Computed values

- amorphous InGaZnO₄ with a low mass density of 4.75 g cm⁻³, O atom (bonded to 2 In and 1 Zn at 1.92 to 2.06 Å), quenched sample no. 1, free of defects: r2SCAN (remark: such values missed their lab check; a learned potential made the glass) ¹⁷O quadrupole coupling constant (C_Q) 4.93 MHz, EFG tensor asymmetry 0.27